rupture of the Si-O bond between SiF₃ and OAl(OH)₃ in the monoanionic Al silicate cluster by the OH⁻ anion in water, 3 additional explicit H₂O, etchant at 1 mol L⁻¹, associative reaction path by PBE0-D3(BJ)/SMD//B3LYP-D4 (remark: this method missed its lab check; continuum solvation is poor at so high a charge; includes the metal's uptake of water; the metal may hold too few waters; forms with a further bridge, which can be much lower, were left out) → ΔG(INT4) vs. separated reactants (adduct, 25 °C) 26.8 kJ mol⁻¹, ΔG for forming the fifth intermediate, an adduct, from the separate reactants at 25 °C 2.1 kJ mol⁻¹, Gibbs free energy of TS6 (Si-O bond cleavage) relative to the separated reactants at 25 °C 18.1 kJ mol⁻¹, Gibbs free energy of the product complex relative to the separated reactants at 25 °C -22.3 kJ mol⁻¹
aqueous cleavage of the Si-O bond of Si(OH)3-OAl(OH)3⁻ (a cluster model of a silicate of Al) by HF with H3O⁺, microsolvated by 3 additional H2O, c(preassociated etchant) = 1 mol/L, associative path by ωB97M-V/SMD//B3LYP-D4 (remark: this method missed its lab check; includes the metal's uptake of water; the metal may hold too few waters; forms with a further bridge, which can be much lower, were left out) → ΔG(INT4) vs. separated reactants (adduct, 25 °C) -26.9 kJ mol⁻¹, Gibbs free energy of the product complex relative to the separated reactants at 25 °C -36.7 kJ mol⁻¹
Si-O hydrolysis step in acidic wet etching of SiO₂ (modeled by the SiF₃-OSi(OH)₃ cluster) with aqueous H₃O⁺, 2 additional explicit H₂O, etchant at 1 mol L⁻¹, associative reaction path by ωB97M-V/SMD//B3LYP-D4 (remark: this method missed its lab check; probably too high, as the hydronium must stay beside the bond) → ΔG(INT4) vs. separated reactants (adduct, 25 °C) 61.4 kJ mol⁻¹, Gibbs free energy of the fifth transition state (Si–O bond cleavage) relative to the separated reactants at 25 °C 70.5 kJ mol⁻¹, Gibbs free energy of the product complex relative to the separated reactants at 25 °C 47.9 kJ mol⁻¹
the aqueous cleavage of the Si-Ge bond of SiF3-Ge(GeH3)3 (a cluster model of SiGe) by F⁻, 3 further explicit waters, etchant at 1 mol/L, associative path by LC-ωPBE-D3(BJ)/SMD//B3LYP-D4 (remark: this method missed its lab check) → Gibbs energy of the fourth intermediate relative to the separated reactants, with the bond broken and a new group on the center, 25 °C 24.0 kJ mol⁻¹, G_rel (TS5, H transfer, 25 °C, zero at separated reactants) 19.2 kJ mol⁻¹, Gibbs free energy of the product complex relative to the separated reactants at 25 °C -95.1 kJ mol⁻¹
the aqueous cleavage of the Si-N bond of Si(SiH3)2(NH2)-NHSiH3 (a cluster model of silicon-rich nitride) by HF2⁻, 3 further explicit waters, etchant at 1 mol/L, associative path by r²SCAN-D4/SMD//B3LYP-D4 (remark: this method missed its lab check) → ΔG(INT4) vs. separated reactants (adduct, 25 °C) 18.0 kJ mol⁻¹, Gibbs free energy of the fifth transition state (Si–N bond cleavage) relative to the separated reactants at 25 °C 20.2 kJ mol⁻¹, Gibbs free energy of the product complex relative to the separated reactants at 25 °C -42.2 kJ mol⁻¹
aqueous reaction Si(NH₂)₂(OH)-N(SiH₃)₂ + HF + HCl (Si–N cleavage, silicon nitride cluster model), microsolvated by 3 additional H2O, c(preassociated etchant) = 1 mol/L, associative path by LC-ωPBE-D3(BJ)/SMD//B3LYP-D4 (remark: this method missed its lab check) → ΔG(INT4) vs. separated reactants (adduct, 25 °C) -72.3 kJ mol⁻¹, G_rel (TS5, H transfer, 25 °C, zero at separated reactants) -49.3 kJ mol⁻¹, ΔG for forming the fifth intermediate, an adduct, from the separate reactants at 25 °C -104.8 kJ mol⁻¹, Gibbs free energy of TS6 (Si-N bond cleavage) relative to the separated reactants at 25 °C -81.9 kJ mol⁻¹, Gibbs free energy of the product complex relative to the separated reactants at 25 °C -133.8 kJ mol⁻¹